Calculated properties

According to GW (G₀W₀@HSE06), Cu$_3$NbS$_4$ (P$\bar{4}$3m, cubic) (keeping the Cu$_3$VS$_4$ lattice) has a theoretical band gap E$_g$ of 2.84 eV.